First-principles data

Calculations on cubic ZrIrCuSn (F-43m, No. 216) with r2SCAN meta-GGA yield a number of 5s electrons per tin atom in filled states of 1.3, a mean energy of the filled tin 5s states measured from the valence band edge of -8.74 eV, a number of 5p electrons per tin atom in filled states of 3.1 and a mean energy of the filled tin 5p states measured from the valence band edge of -4.00 eV.

With r2SCAN meta-GGA, we obtain for orthorhombic In2MoTeO8 (Cmmm, No. 65) an In 5s partial density of states at the Fermi level per eV per In atom of 0.004, an In 5p partial density of states at the Fermi level per eV per In atom of 0.003, a Mo 4d partial density of states at the Fermi level per eV per Mo atom of 0.24, a Te 5s partial density of states at the Fermi level per eV per Te atom of 0.046, a Te 5p partial density of states at the Fermi level per eV per Te atom of 0.022 and an O 2p partial density of states at the Fermi level per eV per O atom of 0.015.

Calculations on KSnVTe4 (Pm) with r²SCAN+rVV10 yield a number of 3p electrons per potassium atom in filled states of 6.0, a mean energy of the filled potassium 3p states measured from the valence band edge of -14.52 eV, a number of 5s electrons per tin atom in filled states of 1.5, a mean energy of the filled tin 5s states measured from the valence band edge of -7.35 eV, a number of 5p electrons per tin atom in filled states of 2.2 and a number of 3d electrons per vanadium atom in filled states of 3.8.

Calculations on MgGaRhO4 (P4122) with r2SCAN meta-GGA yield an electron effective mass m_n* (density of states) of 2.6 mₑ, a CB effective density of states at 300 K of 1e+20 per cm³, a splitting between the lowest and second-lowest conduction bands of 0.00 eV, a hole mass of 4.0 mₑ, a m_h* (DOS) of 4.4 mₑ and a hole effective density of states (Nv) at 300 K of 2.3e+20 per cm³.

With r2SCAN meta-GGA, we obtain for orthorhombic Ni6InSb (Pmm2, No. 25) an average atomic basin volume of nickel from Bader analysis of 11.6 Å3, an average atomic basin volume of indium from Bader analysis of 14.4 Å3 and an average atomic basin volume of antimony from Bader analysis of 16.4 Å3.

Calculations on C15 YbNi2 with r2SCAN meta-GGA yield an ε_1 at 633 nm of -3.7 and an absorptive part ε_2 of the complex permittivity for 633 nm light of 21.

With r2SCAN meta-GGA, we obtain for tetragonal Ti4FeCu (P4/mmm, No. 123) an average QTAIM charge of Ti of 0.66 e, an average QTAIM charge of Fe of -1.52 e and an average QTAIM charge of Cu of -1.13 e.

With r²SCAN+rVV10, we obtain for triclinic AgC3O2N4H3 (P-1, No. 2) a calculated energy gap of 3.28 eV.

With r2SCAN meta-GGA, we obtain for hexagonal NaAmO2(CO3) (P63/mmc, No. 194) an atomic volume of 12.8 Å³/atom.

With r2SCAN meta-GGA, we obtain for orthorhombic BaCa2Ga2Ge2 (Immm, No. 71) a K_0 of 49 GPa.

Calculations on Ir-193 Mossbauer data on orthorhombic TiIr (Cmcm, No. 63) with r2SCAN meta-GGA yield an average isomer shift relative to Ir metal of 1.52 mm/s.

With r2SCAN meta-GGA, we obtain for tetragonal W2MnB2 (P4/mbm, No. 127) a bare Drude plasma energy of 4.22 eV, an unscreened plasma energy (minimum over polarisation directions) of 3.73 eV, a solar absorptivity of the opaque material of 41 %, a visible light transmission (VLT) through a 10 nm film of 21 %, a width of the hyperbolic region of 0.00 eV and an average interband dielectric loss factor ε″ over the 800–2500 nm band of 43.

With r²SCAN+rVV10, we obtain for tetragonal Ga4GeSb2Se (I-42m, No. 121) a K_0 of 58 GPa.

Calculations on HfAgZn (P4/nmm) with r2SCAN meta-GGA yield a number of 5d electrons per hafnium atom in filled states of 3.3, a hafnium 5d band centre (filled states only, Fermi level at zero) of -1.90 eV, a number of 4d electrons per silver atom in filled states of 9.9, a silver 4d band centre (filled states only, Fermi level at zero) of -4.98 eV, a number of 3d electrons per zinc atom in filled states of 10 and a zinc 3d band centre (filled states only, Fermi level at zero) of -7.58 eV.

With r²SCAN shifted to the HSE06 gap, we obtain for Na4Ag3PbF12 (Im-3) a long-wavelength refractive index of 1.65, a high-frequency dielectric constant ε_∞ of 2.74, a n at 589 nm of 1.69, a ν_d of 25, a threshold energy for direct absorption of 1 per micrometer of 3.77 eV and a calculated optical absorption onset relative to E_g of 0.72 eV.

With r2SCAN meta-GGA, we obtain for orthorhombic YCuSnSe3 (Cmcm, No. 63) a Cu–Se nearest-neighbor distance of 2.44 Å, an Y–Se nearest-neighbor distance of 2.86 Å and a Sn–Se nearest-neighbor distance of 3.06 Å.